Task: estimate the r2SCAN result for the (20-1) surface of La3Nb8O24 (space group C2/m) (ending in half a plane of O over Nb2O2).
Answer: work function 3.86 eV

Task: estimate the r²SCAN+rVV10 result for the orthorhombic antiperovskite Ba3SiO (010) surface (a half-occupied layer of Ba termination above O, from the bulk band edges).
Answer: E_vac − E_CBM 1.45 eV

Q: What does r2SCAN give for the tetragonal NdFe4Al8 (101) surface (space group I4/mmm, #139) (NdFe2Al2 termination above Al)?
A: The work function is 3.60 eV.

Task: estimate the r²SCAN with HSE06 band edges result for an O_i center in monoclinic dysprosium oxide (space group C2/m, #12) (optimal growth conditions for forming the defect) (remark: further charges may be stable).
Answer: formation energy at the VBM for charge state 0 1.69 eV, formation energy at the VBM for charge state -1 4.09 eV and formation energy at the VBM for charge state -2 6.37 eV

Q: What does r2SCAN give for the (11-20) surface of Zr6SiSb2 (space group P-62m) (ending in Zr over 2 Zr)?
A: The work function is 3.63 eV.

Task: estimate the r²SCAN+rVV10 result for the tetragonal Cu3In3SiSe8 (110) surface (space group P-4, #81) (2 Se termination above CuInSi, from the bulk band edges).
Answer: E_vac − E_VBM 5.32 eV

Q: What does HSE06 give for the monoclinic TlGaI4 (010) surface (space group P21/c, #14) (I (out of GaI) termination above I, I, Ga (out of GaI), I, Tl, Tl, I, GaI, I, I, I, I, GaI and I, from the bulk band edges)?
A: The E_vac − E_CBM is 3.45 eV.

Task: estimate the HSE06 result for a random substitutional alloy of La0.75Y1.25O3 (space group Ia-3, #206).
Answer: calculated electronic band gap 5.23 eV

Task: estimate the r²SCAN+rVV10 result for the monoclinic KSbS2 (110) surface (space group C2/c, #15) (K termination above S).
Answer: outward relaxation of surface K atoms relative to the slab center -0.09 Å

Q: What does DD-RSH-CAM give for a Vac_Cu center in monoclinic Cu2Al2Se3S (space group C2, #5)?
A: The trap level Et − Ev (0/-) is 0.12 eV and the trap depth Ec − Et (0/-) is 3.09 eV.

Q: What does r2SCAN give for the (001) surface of Sc2Mo3Ge4 (space group Pnma) (ending in half a plane of Mo over 2 Ge, Ge, Mo2Ge, 2 Sc, 2 Sc, Mo2Ge, Ge, 2 Ge, 2 Mo and 2 Ge)?
A: The tensile surface stress τ averaged over in-plane directions is 1.7 N/m.

Task: estimate the r²SCAN+rVV10 with HSE06 band edges result for Li on Cd's site in chalcopyrite CdGeAs2 (space group I-42d) (in the growth that favours it most).
Answer: formation energy at the VBM for charge state 0 0.76 eV and formation energy at the VBM for charge state -1 0.77 eV